DFT results

α-Al₂O₃ in R3̄c, complex formed by a C atom occupying an O lattice site and a N atom occupying an O lattice site (C_O–N_O), charge 0, spin 1/2, about C1 symmetry | DD-PBE0 on HSE06 geometries | net spin on all the Al atoms: 0.14 electrons | net spin on all the C atoms: 0.64 electrons | net spin on all the N atoms: 0.07 electrons | net spin on all the O atoms: 0.15 electrons
wurtzite AlN, C interstitial (Cᵢ), charge +3, spin 1/2, about C3v symmetry | DD-PBE0 on HSE06 geometries (remark: this charge is never the stable one; a lower, rearranged state exists) | net spin on all the Al atoms: 0.11 electrons | net spin on all the C atoms: 0.51 electrons | net spin on all the N atoms: 0.38 electrons
α-quartz SiO₂ in P3₂21, complex formed by an Al atom occupying a Si lattice site and a C atom occupying a Si lattice site (Al_Si–C_Si), charge +1, spin 1, about C1 symmetry | r2SCAN on HSE06 geometries | net spin on all the Al atoms: -0.01 electrons | net spin on all the C atoms: 0.00 electrons | net spin on all the O atoms: 2.04 electrons | net spin on all the Si atoms: -0.03 electrons
diamond cubic Si in Fd-3m, Al on Si's site next to a vacancy of Si, charge -2, spin 1/2, about C2h symmetry | HSE06 | net spin on all the Al atoms: 0.02 electrons | net spin on all the Si atoms: 0.98 electrons